Calculated properties

compound, symmetry, system, functional, H adsorption energy (r2SCAN) [eV]
Zr2Cu2Si3, Cmcm, "(1 1 2)-oriented surface, slab: large", r²SCAN, -0.507